Simulation summary

tetragonal (P42/nmc) HfO2 with La on 6.25% of the cation sites and Ta on 6.25% of the cation sites, clamped to the polar phase's (001) plane at -2% biaxial strain, in its own lowest orientation, one quasi-random Hf28La2Ta2O64 cell | r²SCAN+rVV10 (remark: this method missed its lab check; the tetragonal cell is distorted, and is tetragonal only on average) | energy relative to the polar Pca21 film: 23.9 meV per formula unit
the reaction Al(CH3CH(CH2)CH3)(hfac)* → Al(CH3CH(CH2)CH3)* + hfac* on Al/Cu-terminated θ-CuAl2(101), hfac: hexafluoroacetylacetonate | optB88-vdW//rev-vdW-DF2 (remark: this method puts whole depositions too far uphill; the surface itself rearranges) | reaction energy (each species adsorbed separately): 1.08 eV
reaction Ru(CH2CHCHCH2)(PhEt)(g) + 13 O2(g) → Ru(s) + 12 CO2(g) + 6 H2(g) + 2 H2O(g), PhEt: ethylbenzene | CCSD(T) with measured sublimation enthalpies | reaction enthalpy at 298 K: -55.59 eV
OH-terminated a-InGaZnO4, reconstructed, with 6.9 Cl/nm² substituted for OH, recoil ejection of ZnCl from the surface, E_kick = 13.2 eV away from the surface along its normal, on ZnCl as a whole incl. bridging ligands, single run, 3 Zn-O, 1 Zn-Cl and 2 Cl-Zn anchoring bonds, Zn 1.70 Å below the topmost atom, 1.16 nm² cell, 0 K | r²SCAN molecular dynamics (remark: a learned potential made the glass) | greatest force pulling the ZnCl back: 3.14 eV/Å | rise of the ZnCl at the greatest force: 0.600 Å | angle of its flight from the normal (as the ZnCl comes clear): 39 degrees | kinetic energy of its lateral motion (as the ZnCl comes clear): 0.71 eV | kinetic energy of its rotation and vibration (as the ZnCl comes clear): 1.28 eV | kinetic energy of the slab (as the ZnCl comes clear): 1.16 eV